DFT results

PET-MAD-S 1.6 (machine-learned potential) gives the ScAl2In3N6(010) surface (space group C2/m) (4.7 Å thick layer) a surface energy of 2.6 J/m2. Measurements on the (110) surface of GaP (F-43m) find a surface energy of 1.5 J/m² (single crystal, (110) face, indentation bend fracture). MS2 predicts that the zinc-blende GaP(110) surface (space group F-43m) (11.5 Å thick layer) (remark: doubtful: it includes the strain energy of another functional's geometry) has a surface energy of 0.9 J/m2. LDA gives the NbMo5(010) surface (space group Cmmm) (13.3 Å thick layer) a surface energy of 3.3 J/m2. PBEsol gives the AlBNSb(11-20) surface (space group P3m1) (3.4 Å thick layer) a surface energy of 0.4 J/m2. PBE predicts that the rock-salt MgS(001) surface (15.7 Å thick layer) has a surface energy of 0.4 J/m2. MACE-MPA-0 (machine-learned potential) gives the (001) surface of AgFeAs (space group P4/nmm) (6.1 Å film) a surface energy of 0.6 J/m2. MACE-MPA-0 (machine-learned potential) gives the InGaZnO4(11-20) surface (space group R3m) (6.7 Å thick layer) a surface energy of 1.0 J/m2. PET-OMat-S (machine-learned potential) gives the (010) surface of Pb3Sn2Se2Te3 (space group Imm2) (9.4 Å film) a surface energy of 0.2 J/m2. MACE-MPA-0 (machine-learned potential) gives the (110) surface of Ru2PtNi (space group P4mm) (5.7 Å film) a surface energy of 2.5 J/m2. PW91 predicts that the (100) surface of VSnO4 (space group Cmmm) (6.5 Å film) (remark: doubtful: it includes the strain energy of another functional's geometry) has a surface energy of 0.6 J/m2. MACE-MPA-0 (machine-learned potential) gives the CoNiGeSi(010) surface (space group Pmc21) (17.3 Å thick layer) a surface energy of 2.1 J/m2. PBE predicts that the (010) surface of monoclinic HfO2 (space group P21/c) (7.7 Å film) (remark: doubtful: it includes the strain energy of another functional's geometry) has a surface energy of 2.5 J/m2. MACE-MPA-0 (machine-learned potential) gives the Co3Pd(110) surface (space group Pmmm) (6.2 Å thick layer) a surface energy of 1.7 J/m2. PBEsol predicts that the (11-20) surface of WRu (space group R-3m) (5.5 Å film) has a surface energy of 3.1 J/m2. Measurements on the (110) surface of GaAs (F-43m) find a surface energy of 0.76 J/m² ((110) face, fracture surface energy). PBE gives the zinc-blende GaAs(110) surface (6.1 Å thick layer) a surface energy of 0.6 J/m2. PBEsol gives the In2GaAl2As5(010) surface (space group Cm) (8.4 Å thick layer) (remark: doubtful: it includes the strain energy of another functional's geometry) a surface energy of 0.6 J/m2. SevenNet-0 (machine-learned potential) gives the fluorite-type CoSi2(110) surface (5.6 Å thick layer) a surface energy of 1.0 J/m2. LDA gives the (010) surface of W2MoGeSi5 (space group Fmm2) (6.8 Å film) a surface energy of 2.7 J/m2. PW91 gives the monoclinic InNbO4(001) surface (5.2 Å thick layer) (remark: doubtful: it includes the strain energy of another functional's geometry) a surface energy of 1.1 J/m2. Experimentally, SiO2 (phase not stated) has a mean surface energy of 0.307 J/m² (silica). SevenNet-0 (machine-learned potential) gives the (101) face of stishovite (SiO2) (9.0 Å thick layer) a surface energy of 1.8 J/m2. MACE-MPA-0+D3(BJ) (machine-learned potential) gives the (11-20) surface of MgZn3O4 (space group P3m1) (4.9 Å film) a surface energy of 1.4 J/m2. Experiment gives Ni (fcc, Fm-3m) a mean surface energy of 2.27 J/m² (best value, extrapolated to 0 K). PET-OMat-S (machine-learned potential) predicts that the (001) surface of Ni (space group Fm-3m) (5.2 Å film) has a surface energy of 2.5 J/m2. r²SCAN predicts that the (100) surface of TiVCo2Si2 (space group Pmn21) (3.6 Å film) (remark: doubtful: it includes the strain energy of another functional's geometry) has a surface energy of 2.7 J/m2. PBEsol gives the Y2HfGeO7(010) surface (space group Cm) (4.6 Å thick layer) a surface energy of 1.3 J/m2.